Computed values

| Formula | Symmetry | Case | Functional | Calculated smallest direct gap [eV] | lab value |
|---|---|---|---|---|---|
| (11-20)-oriented KScSe2 surface | R3m | 9.8 Å film | HSE12s | 2.525 | - |
| (100)-oriented dicalcium plumbide surface | Pnma | 14.7 Å film | vdW-DF2 | 0.415 | bulk Ca2Pb (PbCl2 type, Pnma): band gap = 0.46 eV |
| (010)-oriented ZnGaNO surface | Pmc21 | 5.6 Å film | HSE06 | 3.188 | - |
| (11-20)-oriented ordered Mg0.5Cd0.5Se0.75Te0.25 surface | R3m | 4.3 Å film | r²SCAN | 2.935 | - |